Calculated properties

According to GGA-PBEsol, monoclinic NiS₂Se₂Ti₂ (Cm) (-3% uniaxial strain along [100]) has an atomic volume of 16.2 A^3/atom.
At the r²SCAN level, rhombohedral zinc silicon nitride (R3m) shows an atomic volume of 10.5 A^3/atom.
According to GGA-PBEsol, orthorhombic AsMg₃P (Pmm2) (-3% biaxial strain in the (010) plane) has an atomic volume of 21.8 A^3/atom.
At the PET-OMAD-S+D3(BJ) (machine-learned potential) level, InAlPAs (Pm) shows an atomic volume of 23.4 A^3/atom.